When Al3 As1 Ga1 Sb3 in P3m1 ((10-10) biaxial strain, ε = +2%) is calculated with DFT (PBEsol), the lattice parameter c is 14.34 Å, the ρ_calc is 4.316 g/cc, the average nearest-neighbor distance ⟨dNN⟩ is 2.603 Å, the shortest Sb–neighbor distance in the first coordination shell is 2.646 Å, the d_max from Sb to its first coordination shell is 2.712 Å and the strain along the (10-10) plane normal is -1.301 %.
We ran GAM on MgTa2B6 (magnesium tantalum boride) in P6/mmm and found that its ΔEf is -0.58 eV per atom.